Task: estimate the r2SCAN + harmonic transition-state theory result for Br hopping between interstitial positions in dinickel silicide (space group Pnma) (Br sitting on an Si site, Si displaced, lowest-diffusivity direction, parallel to [010]) (remark: not checked against measurements; the whole cell distorts with the interstitial, so it may depend much on the cell's size; the small cell strains the interstitial, raising its energy; the small cell strains the saddle, raising its energy; the whole cell distorts at a saddle, so it may depend much on the cell's size; one saddle of the network is mostly a move of host atoms, with an assumed prefactor; an unconverged hop may be higher; a lower path may have been missed; most of the impurity would be trapped at vacancies, so a measured diffusivity would be lower).
Answer: base-10 logarithm of the diffusivity D (m²/s) at 100 °C -19.7, base-10 logarithm of the diffusivity D (m²/s) at 400 °C -14.2, base-10 logarithm of the diffusivity D (m²/s) at 800 °C -11.7, diffusion E_a (local Arrhenius slope, 400 °C) 0.88 eV and log10 of the diffusion pre-exponential factor D_0 (m²/s) at 400 °C -7.6

Q: What does r2SCAN + harmonic transition-state theory give for C hopping between interstitial positions in molybdenum monophosphide (space group P6̄m2) (along [001], the slowest diffusion direction) (remark: not checked against measurements; most of the impurity would be trapped at vacancies, so a measured diffusivity would be lower)?
A: The base-10 logarithm of the diffusivity D (m²/s) at 100 °C is -30.2, the base-10 logarithm of the diffusivity D (m²/s) at 400 °C is -19.3, the base-10 logarithm of the diffusivity D (m²/s) at 800 °C is -14.3, the diffusion E_a (local Arrhenius slope, 400 °C) is 1.80 eV and the log10 of the diffusion pre-exponential factor D_0 (m²/s) at 400 °C is -5.9.

Task: estimate the r2SCAN + harmonic transition-state theory result for an extra S atom in amorphous MoN (mean over cells, no tunneling) (remark: not checked against measurements; a most stable site has a host atom moved to another place, and a lower one may have been missed; an unconverged hop may be higher; leaves out a cell with no converged saddle; for H in metallic glasses such barriers are mostly above the measured ones; a learned potential made the glass; may be off by several orders of magnitude).
Answer: lg(D/(m²·s⁻¹)) at 25 °C -73.9, lg(D/(m²·s⁻¹)) at 100 °C -60.5 and lg(D/(m²·s⁻¹)) at 400 °C -36.7

Q: What does r2SCAN+rVV10 + harmonic transition-state theory on rescaled r2SCAN geometries and vibrations give for O hopping between interstitial positions in moly disilicide (space group I4/mmm) (along [001], the slowest diffusion direction) (remark: not checked against measurements)?
A: The base-10 logarithm of the diffusivity D (m²/s) at 100 °C is -18.3, the base-10 logarithm of the diffusivity D (m²/s) at 400 °C is -12.9, the base-10 logarithm of the diffusivity D (m²/s) at 800 °C is -10.4, the diffusion E_a (local Arrhenius slope, 400 °C) is 0.89 eV and the log10 of the diffusion pre-exponential factor D_0 (m²/s) at 400 °C is -6.2.

Task: estimate the PBEsol + harmonic transition-state theory on rescaled r2SCAN geometries and vibrations result for Ar migration by the interstitial mechanism in Pd (space group Fm-3m) (at rest Ar takes a site of Pd and pushes that atom out) (remark: not checked against measurements; run without spin, though r2SCAN would give the crystal moments; the small cell strains the interstitial, raising its energy; the small cell strains the saddle, raising its energy; a lower path may have been missed; most of the impurity would be trapped at vacancies, so a measured diffusivity would be lower; reaching this path from the most stable site may cost more).
Answer: base-10 logarithm of the diffusivity D (m²/s) at 100 °C -8.1, base-10 logarithm of the diffusivity D (m²/s) at 400 °C -7.7, base-10 logarithm of the diffusivity D (m²/s) at 800 °C -7.6, diffusion E_a (local Arrhenius slope, 400 °C) 0.05 eV and log10 of the diffusion pre-exponential factor D_0 (m²/s) at 400 °C -7.4

Q: What does r2SCAN + harmonic transition-state theory give for Cl hopping between interstitial positions in niobium subnitride (space group P3̄1m) (kick-out configuration with Cl in place of N at the energy minimum, transport in the fastest direction, lying within the (001) plane) (remark: not checked against measurements; the lowest interstitial has a host atom off its site, which may take a high barrier to reach; in the undisturbed crystal it would dissolve less, bind to vacancies more strongly and perhaps move faster; the small cell strains the saddle, raising its energy; most of the impurity would be trapped at vacancies, so a measured diffusivity would be lower; reaching this path from the most stable site may cost more)?
A: The base-10 logarithm of the diffusivity D (m²/s) at 100 °C is -20.3, the base-10 logarithm of the diffusivity D (m²/s) at 400 °C is -14.5, the base-10 logarithm of the diffusivity D (m²/s) at 800 °C is -11.8, the diffusion E_a (local Arrhenius slope, 400 °C) is 0.96 eV and the log10 of the diffusion pre-exponential factor D_0 (m²/s) at 400 °C is -7.3.

Task: estimate the r2SCAN+rVV10 + harmonic transition-state theory on rescaled r2SCAN geometries and vibrations result for N hopping between interstitial positions in hafnium diboride (space group P6/mmm) (direction of maximum diffusivity, which lies in the (001) plane) (remark: not checked against measurements; a lower path may have been missed).
Answer: base-10 logarithm of the diffusivity D (m²/s) at 100 °C -23.5, base-10 logarithm of the diffusivity D (m²/s) at 400 °C -16.2, base-10 logarithm of the diffusivity D (m²/s) at 800 °C -12.8, diffusion E_a (local Arrhenius slope, 400 °C) 1.21 eV and log10 of the diffusion pre-exponential factor D_0 (m²/s) at 400 °C -7.2

Task: estimate the r2SCAN + harmonic transition-state theory result for Cl hopping between interstitial positions in pentatitanium trisilicide (space group P6₃/mcm) (parallel to [001], where diffusion is fastest) (remark: not checked against measurements; one saddle of the network is mostly a move of host atoms, with an assumed prefactor).
Answer: base-10 logarithm of the diffusivity D (m²/s) at 100 °C -46.6, base-10 logarithm of the diffusivity D (m²/s) at 400 °C -28.7, base-10 logarithm of the diffusivity D (m²/s) at 800 °C -20.4, diffusion E_a (local Arrhenius slope, 400 °C) 2.97 eV and log10 of the diffusion pre-exponential factor D_0 (m²/s) at 400 °C -6.5

Q: What does r2SCAN+rVV10 + harmonic transition-state theory on rescaled r2SCAN geometries and vibrations give for Cl hopping between interstitial positions in zirconium boride (space group P6/mmm) (in the (001) plane, where transport is slowest) (remark: not checked against measurements; most of the impurity would be trapped at vacancies, so a measured diffusivity would be lower)?
A: The base-10 logarithm of the diffusivity D (m²/s) at 100 °C is -22.2, the base-10 logarithm of the diffusivity D (m²/s) at 400 °C is -15.4, the base-10 logarithm of the diffusivity D (m²/s) at 800 °C is -12.3, the diffusion E_a (local Arrhenius slope, 400 °C) is 1.13 eV and the log10 of the diffusion pre-exponential factor D_0 (m²/s) at 400 °C is -7.0.

Q: What does r2SCAN + harmonic transition-state theory give for F hopping between interstitial positions in N5 Ta4 (space group I4/m) (via kick-out of N by F, along the slowest diffusion direction, in the (001) plane) (remark: not checked against measurements; the barrier for three-dimensional diffusion is at rougher settings; one hop wasn't confirmed by a DFT saddle, so a barrier may be higher; most of the impurity would be trapped at vacancies, so a measured diffusivity would be lower)?
A: The base-10 logarithm of the diffusivity D (m²/s) at 100 °C is -55.0, the base-10 logarithm of the diffusivity D (m²/s) at 400 °C is -33.6, the base-10 logarithm of the diffusivity D (m²/s) at 800 °C is -23.6, the diffusion E_a (local Arrhenius slope, 400 °C) is 3.56 eV and the log10 of the diffusion pre-exponential factor D_0 (m²/s) at 400 °C is -7.0.